Calculated properties

magnesium hafnium carbide MgHf2C (R3m), (11-20)-oriented surface, d_slab = 8.1 Å by HISS (remark: doubtful: it includes the strain energy of another functional's geometry) => surface energy 2.2 J/m²
MgVO2 (C2/m), Y substituting for Mg, 1 in 8 by PBEsol+DMFT => largest lasting moment of a d shell in the paramagnet 2.886 μB, largest instantaneous moment of a d shell 2.964 μB
WMoTe4 (P-6m2), I substituting for Te (next to 3 Mo), 1 in 16 by rev-vdW-DF2 => substitution energy 0.6 eV
calcium yttrium sulfide Ca5Y3S8 (R-3m), neutral V_Ca defect (site 2 of 3), calculated in a cell of 32 atoms by TM => density of states within about 0.4 eV of the Fermi level 0.239 states/eV per atom
Ca2Cu2AsSb (P-6m2) by PBEsol (remark: without LO-TO splitting) => highest zone-center phonon frequency 243 cm⁻¹
Ru4Rh5 intermetallic (I4/mmm), neutral V_Rh defect (next to 6 Rh and 6 Ru), calculated in a cell of 27 atoms by HSE06 => density of states within about 0.4 eV of the Fermi level 0.779 states/eV per atom
Ga6P2As3Sb (Pmm2), neutral V_P defect, calculated in a cell of 24 atoms by r2SCAN (remark: doubtful) => net spin moment of the cell 0.111 μB, largest spin moment on one atom 0.012 μB
scandium indium aluminum nitride Sc3InAl4N8 (Cm), Sn_Al defect (site 4 of 4), 1 out of 8 by PET-OMAD-S (machine-learned potential) => substitution energy 3.6 eV
lithium chloride, (110)-cut slab, approx. thickness 12 Å, Ag instead of the outermost Li by MS-PBEl => electron affinity 3.6 eV
In4GaPSb4(010) surface (Cm), d_slab = 4.5 Å by HSE06 => computed band gap 1.7 eV
Sr3Ti2SnO9 (P-3m1), neutral Ti-on-Sr antisite (site 1 of 2), 30-atom cell, from the pure elements by r2SCAN (remark: doubtful: the cell isn't fully relaxed) => formation energy 4.4 eV
lanthanum rhodium silver antimonide La2Rh4AgSb3 (P-4m2), neutral V_La defect, 30-atom cell, chemical potentials of the pure elements by r2SCAN => formation energy 4.5 eV
CaZn2AlSi (I-4m2), neutral Zn-on-Al antisite, 25-atom cell by PBEsol => density of states within about 0.4 eV of the Fermi level 0.235 states/eV per atom
orthorhombic LaYO3 (Pnma) by rSCAN => computed band gap 5.0 eV
Ba4SrGaAl5 intermetallic (P-6m2), neutral V_Ba defect (14-fold site), 33-atom cell, chemical potentials of the pure elements by WC (remark: doubtful: it includes the strain energy of another functional's geometry) => formation energy 1.9 eV
niobium ruthenium boride Nb2RuB2 (P4/mnc), C_B defect, 1 out of 16 by HSE06 => density of states within about 0.4 eV of the Fermi level 0.410 states/eV per atom
PtB (R-3m), Pd substituting for Pt, 1 in 14 by MS1 => density of states within about 0.4 eV of the Fermi level 0.221 states/eV per atom
scandium iron arsenide ScFe4As2 (P4_2/mnm) by PBEsol => volume 13 Å³ per atom
potassium strontium bromide KSrBr3 (Cmcm) by vdW-DF-C09 => computed band gap 4.4 eV
zirconium nickel gallium antimonide Zr2Ni2GaSb (I-42d), (110)-oriented surface, d_slab = 4.2 Å by r2SCAN (remark: doubtful: the gap is so narrow that the bands may be crossed or inverted) => computed smallest direct gap 0.125 eV
CuAl2-type AgIn2, Co_In defect, 1 out of 16 by v2-sregTM => density of states within about 0.4 eV of the Fermi level 0.475 states/eV per atom
Hf2TaRu intermetallic (P4/mmm), Zr_Hf defect, 1 out of 16 by mBEEF => density of states within about 0.4 eV of the Fermi level 0.845 states/eV per atom
Sr2NiCu intermetallic (R3m), (11-20)-oriented surface, d_slab = 8.3 Å by MACE-MPA-0 (machine-learned potential) => surface energy 0.6 J/m²
sodium aluminum nitride NaAl11N12 (P1), middle impurity pair by SOGGA (remark: doubtful: it includes the strain energy of another functional's geometry) => interaction energy of the pair (negative for attraction) 0.313 eV
Mg4IrCu intermetallic (P4/mmm), (110)-oriented surface, d_slab = 9.1 Å by r²SCAN+SOC => density of states within about 0.2 eV of the Fermi level 0.455 states/eV per atom
Zr6NO (R32), C_O defect, 1 out of 4 by r²SCAN+D3(BJ)-ATM => density of states within about 0.4 eV of the Fermi level 0.681 states/eV per atom
BiSeO3Cl (P212121), Al substituting for Se, 1 in 4 by PBEsol (remark: doubtful) => net spin moment of the cell 0.220 μB, largest spin moment on one atom 0.043 μB
In3Au2Sb5 (C2/m) by PBEsol+D3(BJ) => density of states within about 0.4 eV of the Fermi level 0.529 states/eV per atom
HfSbS4, sheet by HSEsol => work function 5.9 eV
rubidium monouranate (I4/mmm), neutral V_Rb defect, 35-atom cell, chemical potentials of the pure elements by MACE-MPA-0 (machine-learned potential) => formation energy 2.8 eV
Sc6C2PSe3 (P-1), neutral V_C defect, calculated in a cell of 36 atoms by r2SCAN => density of states within about 0.4 eV of the Fermi level 0.304 states/eV per atom
nickel titanium silicide Ni6TiSi4 (P-6m2) by MACE-MPA-0 (machine-learned potential) => shear modulus (Hill average) 66.57 GPa, Young's modulus (Hill average) 176.1 GPa, elastic constant C11 253.1 GPa, elastic constant C12 122.3 GPa, elastic constant C13 137.5 GPa, elastic constant C33 194.4 GPa